{"compound": "tantalum niobium nitride Ta2NbN3", "space_group": "Pmm2", "system": "uniaxial strain ε = +2% along [010]", "method": "PBEsol", "mean density of states in a window of roughly ±0.4 eV centred on EF [states/eV per atom]": 0.120, "energy relative to the unstrained structure [meV/atom]": 5.835, "axial stress under uniaxial loading (tensile positive) [GPa]": 8.561}
{"compound": "Pt4SSe4Te3", "space_group": "Cm", "system": "+3.6% (001) biaxial strain", "method": "r2SCAN+D3(BJ)", "mean density of states in a window of roughly ±0.4 eV centred on EF [states/eV per atom]": 0.237, "energy relative to the unstrained structure [meV/atom]": 18.50, "mean in-plane stress σ∥ (positive = tensile) [GPa]": 3.509}
{"compound": "ZrTaC2", "space_group": "P3m1", "method": "PBE", "mean density of states in a window of roughly ±0.4 eV centred on EF [states/eV per atom]": 0.268, "total-energy difference E − E(ordered P-3m1) [meV/atom]": -24.70}
{"compound": "AuCo2Sn", "space_group": "P-6m2", "system": "spins alternating (0001) planes", "method": "PBE", "remark": "doubtful", "mean density of states in a window of roughly ±0.4 eV centred on EF [states/eV per atom]": 1.542}
{"compound": "Si6Ge5Sn", "space_group": "P3m1", "method": "PW91", "mean density of states in a window of roughly ±0.4 eV centred on EF [states/eV per atom]": 0.075}
{"compound": "MnNb4C2S4", "space_group": "P2/m", "system": "uniaxial strain ε = +3% along [100]", "method": "PBEsol", "mean density of states in a window of roughly ±0.4 eV centred on EF [states/eV per atom]": 0.454, "near-EF spin polarization [%]": -14.09, "maximum spin magnetic moment on a single atom [Bohr magnetons]": 1.688, "energy relative to the unstrained structure [meV/atom]": 8.895, "axial stress under uniaxial loading (tensile positive) [GPa]": 6.997}
{"compound": "cobalt pentlandite (Co9S8)", "system": "-1.5% (110) biaxial strain", "method": "LDA", "mean density of states in a window of roughly ±0.4 eV centred on EF [states/eV per atom]": 0.397}
{"compound": "ordered W0.5Mo0.5", "space_group": "I41/amd", "method": "vdW-DF2", "mean density of states in a window of roughly ±0.4 eV centred on EF [states/eV per atom]": 0.630, "total-energy difference E − E(ordered Cmmm) [meV/atom]": -0.026}
{"compound": "calcium lanthanum gold silicide CaLaAuSi3", "space_group": "Amm2", "system": "cell parameters taken from BaLaAuSi3", "method": "r2SCAN", "remark": "doubtful", "mean density of states in a window of roughly ±0.4 eV centred on EF [states/eV per atom]": 0.365}
{"compound": "IrCo intermetallic", "space_group": "R-3m", "system": "uniaxial strain ε = +2.4% along [0001]", "method": "PBE", "mean density of states in a window of roughly ±0.4 eV centred on EF [states/eV per atom]": 1.282, "maximum spin magnetic moment on a single atom [Bohr magnetons]": 1.545}
{"compound": "hafnium niobium oxide HfNb3O8", "space_group": "C222", "system": "cell parameters taken from HfTi3O8", "method": "r2SCAN", "mean density of states in a window of roughly ±0.4 eV centred on EF [states/eV per atom]": 0.671}
{"compound": "Mn2PtPd3Ni6 intermetallic", "space_group": "Pmm2", "method": "vdW-DF2", "mean density of states in a window of roughly ±0.4 eV centred on EF [states/eV per atom]": 1.062, "near-EF spin polarization [%]": -38.17, "maximum spin magnetic moment on a single atom [Bohr magnetons]": 3.680}